DFT results

- Cs2PoI6 [Fm-3m]: r²SCAN+rVV10 elastic constant (C11) 20.3 GPa, elastic constant (C12) 10.3 GPa, elastic constant (C44) 9.3 GPa
- MgSb2Se4 [C2/m]: r²SCAN+rVV10 elastic constant (C11) 42.1 GPa, elastic constant (C12) 21.2 GPa, elastic constant (C13) 11.4 GPa, elastic constant (C22) 78.3 GPa, elastic constant (C23) 12.6 GPa, elastic constant (C33) 28.6 GPa
- MgAg4Al3 [C2/m]: r²SCAN elastic constant (C11) 160 GPa, elastic constant (C12) 73.6 GPa, elastic constant (C13) 52.3 GPa, elastic constant (C22) 181 GPa, elastic constant (C23) 64.0 GPa, elastic constant (C33) 105 GPa
- Y5GeSe4 [I4/m]: r²SCAN elastic constant (C11) 168 GPa, elastic constant (C12) 42.5 GPa, elastic constant (C13) 23.5 GPa, elastic constant (C33) 197 GPa, elastic constant (C44) 32.5 GPa, elastic constant (C66) 48.2 GPa
- InGa3O6 [P-1]: r²SCAN elastic constant (C44) 53.6 GPa, elastic constant (C55) 58.4 GPa, elastic constant (C66) 81.4 GPa, elastic constant (C14) -8.7 GPa, elastic constant (C15) -0.1 GPa, elastic constant (C16) 1.7 GPa
- Pd3Pt12Zn [P4/mmm]: r²SCAN elastic constant (C11) 306 GPa, elastic constant (C12) 214 GPa, elastic constant (C13) 215 GPa, elastic constant (C33) 312 GPa, elastic constant (C44) 82.4 GPa, elastic constant (C66) 91.1 GPa
- NaLi2BO3 [P21/c]: r²SCAN elastic constant (C11) 141 GPa, elastic constant (C12) 52.1 GPa, elastic constant (C13) 36.3 GPa, elastic constant (C22) 109 GPa, elastic constant (C23) 51.7 GPa, elastic constant (C33) 103 GPa
- Ni3PtO2(BO3)2 [C2/m]: r²SCAN+U elastic constant (C11) 311 GPa, elastic constant (C12) 99.4 GPa, elastic constant (C13) 122 GPa, elastic constant (C22) 279 GPa, elastic constant (C23) 122 GPa, elastic constant (C33) 356 GPa
- PtB2S4O16 [P-1]: r²SCAN+rVV10 elastic constant (C24) -33.8 GPa, elastic constant (C25) 12.4 GPa, elastic constant (C26) -15.3 GPa, elastic constant (C34) -7.5 GPa, elastic constant (C35) 13.9 GPa, elastic constant (C36) -10.5 GPa
- Ca2YVO6 [P21/c]: r²SCAN elastic constant (C44) 85.1 GPa, elastic constant (C55) 67.9 GPa, elastic constant (C66) 88.7 GPa, elastic constant (C15) -1.8 GPa, elastic constant (C25) 19.7 GPa, elastic constant (C35) -21.5 GPa
- Ti2TaNb2B6 [Cmmm]: r²SCAN elastic constant (C11) 580 GPa, elastic constant (C12) 102 GPa, elastic constant (C13) 151 GPa, elastic constant (C22) 543 GPa, elastic constant (C23) 130 GPa, elastic constant (C33) 489 GPa
- SrAg2SnSe2S2 [C2]: r²SCAN+rVV10 elastic constant (C11) 59.2 GPa, elastic constant (C12) 39.0 GPa, elastic constant (C13) 25.6 GPa, elastic constant (C22) 97.0 GPa, elastic constant (C23) 33.5 GPa, elastic constant (C33) 51.6 GPa
- NbVPd4 [C2/m]: r²SCAN elastic constant (C44) 78.5 GPa, elastic constant (C55) 36.5 GPa, elastic constant (C66) 93.3 GPa, elastic constant (C15) 17.4 GPa, elastic constant (C25) -32.6 GPa, elastic constant (C35) -31.0 GPa
- K2SrBe2F8 [R-3m]: r²SCAN elastic constant (C11) 74.4 GPa, elastic constant (C12) 41.3 GPa, elastic constant (C13) 29.8 GPa, elastic constant (C33) 96.3 GPa, elastic constant (C44) 25.6 GPa, elastic constant (C14) -0.9 GPa
- Zn2Fe3VO8 [C2/m]: r²SCAN+U elastic constant (C44) 65.9 GPa, elastic constant (C55) 69.0 GPa, elastic constant (C66) 70.6 GPa, elastic constant (C15) -18.5 GPa, elastic constant (C25) 22.4 GPa, elastic constant (C35) -5.0 GPa
- C14H13Ag2NO5P2 [P-1]: r²SCAN+rVV10 elastic constant (C44) 4.9 GPa, elastic constant (C55) 5.8 GPa, elastic constant (C66) 6.5 GPa, elastic constant (C14) -0.1 GPa, elastic constant (C15) 4.2 GPa, elastic constant (C16) -1.1 GPa
- Ta2Pd3Se8 [Pbam]: r²SCAN elastic constant (C11) 28.4 GPa, elastic constant (C12) 12.6 GPa, elastic constant (C13) 8.4 GPa, elastic constant (C22) 43.1 GPa, elastic constant (C23) 10.8 GPa, elastic constant (C33) 120 GPa
- Ti4V2In5 [P2/m]: r²SCAN elastic constant (C44) 61.4 GPa, elastic constant (C55) 43.4 GPa, elastic constant (C66) 68.1 GPa, elastic constant (C15) -18.9 GPa, elastic constant (C25) 0.9 GPa, elastic constant (C35) 16.6 GPa
- ScZrTe4 [P2/m]: r²SCAN+rVV10 elastic constant (C11) 41.2 GPa, elastic constant (C12) 17.3 GPa, elastic constant (C13) 17.5 GPa, elastic constant (C22) 63.0 GPa, elastic constant (C23) 18.1 GPa, elastic constant (C33) 64.3 GPa
- Cs2MgH4 [Pnma]: r²SCAN elastic constant (C44) 7.6 GPa, elastic constant (C55) 8.6 GPa, elastic constant (C66) 8.5 GPa
- BaAg4Ga2 [Cmmm]: r²SCAN elastic constant (C11) 108 GPa, elastic constant (C12) 49.5 GPa, elastic constant (C13) 24.0 GPa, elastic constant (C22) 82.3 GPa, elastic constant (C23) 53.5 GPa, elastic constant (C33) 107 GPa
- TaVAl [Imma]: r²SCAN elastic constant (C11) 262 GPa, elastic constant (C12) 112 GPa, elastic constant (C13) 115 GPa, elastic constant (C22) 324 GPa, elastic constant (C23) 102 GPa, elastic constant (C33) 293 GPa
- CsGd2Ag3Te5 [Cmcm]: r²SCAN+rVV10 elastic constant (C44) 20.5 GPa, elastic constant (C55) 18.4 GPa, elastic constant (C66) 17.9 GPa
- AgInZrSe3 [P21/m]: r²SCAN+rVV10 elastic constant (C44) 25.5 GPa, elastic constant (C55) 16.4 GPa, elastic constant (C66) 27.5 GPa, elastic constant (C15) -1.5 GPa, elastic constant (C25) 3.7 GPa, elastic constant (C35) 10.8 GPa
- Sc2Rh5AlB2 [P4/mbm]: r²SCAN elastic constant (C11) 358 GPa, elastic constant (C12) 134 GPa, elastic constant (C13) 146 GPa, elastic constant (C33) 324 GPa, elastic constant (C44) 104 GPa, elastic constant (C66) 129 GPa
- Ba5YO6 [C2/m]: r²SCAN elastic constant (C44) 40.3 GPa, elastic constant (C55) 44.1 GPa, elastic constant (C66) 39.0 GPa, elastic constant (C15) 1.1 GPa, elastic constant (C25) -1.2 GPa, elastic constant (C35) 0.1 GPa
- K2Mn(SO4)F3 [P21/c]: r²SCAN+U elastic constant (C46) 1.2 GPa
- SnI2 [C2/m]: r²SCAN+rVV10 elastic constant (C46) -1.6 GPa
- La3FeC4 [C2/m]: r²SCAN elastic constant (C44) 53.1 GPa, elastic constant (C55) 41.9 GPa, elastic constant (C66) 17.6 GPa, elastic constant (C15) -36.1 GPa, elastic constant (C25) 12.7 GPa, elastic constant (C35) 16.1 GPa
- NbPt8 [I4/mmm]: r²SCAN elastic constant (C11) 388 GPa, elastic constant (C12) 189 GPa, elastic constant (C13) 230 GPa, elastic constant (C33) 358 GPa, elastic constant (C44) 112 GPa, elastic constant (C66) 69.3 GPa
- Mg3V4(PO4)6 [P-1]: r²SCAN+U elastic constant (C45) -3.1 GPa, elastic constant (C46) -2.0 GPa, elastic constant (C56) 5.0 GPa
- MnFe3Pd12 [P4/mmm]: r²SCAN elastic constant (C11) 238 GPa, elastic constant (C12) 153 GPa, elastic constant (C13) 152 GPa, elastic constant (C33) 238 GPa, elastic constant (C44) 94.5 GPa, elastic constant (C66) 95.2 GPa